## SrCaRuCuO6 (R3)
SevenNet-l3i5 (machine-learned potential) results
remark: doubtful: the cell and its end members may not have kept one structure
E_mix (ref. Ca2RuCuO6 and Sr2RuCuO6, both R3): 8.633 meV per atom